Calculated properties

| compound | symmetry | theory | result |
|---|---|---|---|
| Ag1 Co1 O4 Rb2 | Amm2 | r2SCAN+U | mean net atomic charge of Rb from Bader analysis 0.86 e; mean net atomic charge of Ag from Bader analysis 1.08 e; mean net atomic charge of Co from Bader analysis 1.41 e; mean net atomic charge of O from Bader analysis -1.05 e |
| Mn1 O6 Sr2 Ta1 | P2_1/c | r2SCAN+U | mean net atomic charge of Sr from Bader analysis 1.63 e; mean net atomic charge of Mn from Bader analysis 1.87 e; mean net atomic charge of Ta from Bader analysis 2.97 e; mean net atomic charge of O from Bader analysis -1.35 e |
| Ni2 Pt8 Zn1 | C2/m | DFT (r2SCAN) | mean net atomic charge of Ni from Bader analysis 0.52 e; mean net atomic charge of Pt from Bader analysis -0.23 e; mean net atomic charge of Zn from Bader analysis 0.78 e |
| LaRhAuGa2 | P4/nmm | DFT (r2SCAN) | mean net atomic charge of La from Bader analysis 1.63 e; mean net atomic charge of Rh from Bader analysis -1.15 e; mean net atomic charge of Au from Bader analysis -0.89 e; mean net atomic charge of Ga from Bader analysis 0.21 e |
| Ba3SrP2N6 | P-3m1 | DFT (r2SCAN) | mean net atomic charge of Ba from Bader analysis 1.51 e; mean net atomic charge of Sr from Bader analysis 1.55 e; mean net atomic charge of P from Bader analysis 3.13 e; mean net atomic charge of N from Bader analysis -2.06 e |
| CuAu5Zn4 | P4/mmm | DFT (r2SCAN) | mean net atomic charge of Cu from Bader analysis 0.35 e; mean net atomic charge of Au from Bader analysis -0.58 e; mean net atomic charge of Zn from Bader analysis 0.63 e |
| Ac2 O1 S2 | P2_1/c | DFT (r2SCAN) | mean net atomic charge of Ac from Bader analysis 2.14 e; mean net atomic charge of O from Bader analysis -1.45 e; mean net atomic charge of S from Bader analysis -1.41 e |
| Ga3 Mg1 Sc2 | Fmmm | DFT (r2SCAN) | mean net atomic charge of Sc from Bader analysis 1.32 e; mean net atomic charge of Mg from Bader analysis 1.45 e; mean net atomic charge of Ga from Bader analysis -1.37 e |
| As1 Cs2 In1 | Amm2 | r2SCAN+rVV10 | mean net atomic charge of Cs from Bader analysis 0.68 e; mean net atomic charge of In from Bader analysis -0.08 e; mean net atomic charge of As from Bader analysis -1.27 e |
| SrAu2Sb2 | P4/nmm | r2SCAN+rVV10 | mean net atomic charge of Sr from Bader analysis 1.48 e; mean net atomic charge of Au from Bader analysis -0.79 e; mean net atomic charge of Sb from Bader analysis 0.05 e |
| Cs1 Cu3 Na2 P2 | R-3m | DFT (r2SCAN) | mean net atomic charge of Cs from Bader analysis 0.71 e; mean net atomic charge of Na from Bader analysis 0.83 e; mean net atomic charge of Cu from Bader analysis -0.02 e; mean net atomic charge of P from Bader analysis -1.15 e |
| Ba3 Mg1 O9 Ru2 | P-3m1 | DFT (r2SCAN) | mean net atomic charge of Ba from Bader analysis 1.59 e; mean net atomic charge of Mg from Bader analysis 1.77 e; mean net atomic charge of Ru from Bader analysis 2.07 e; mean net atomic charge of O from Bader analysis -1.19 e |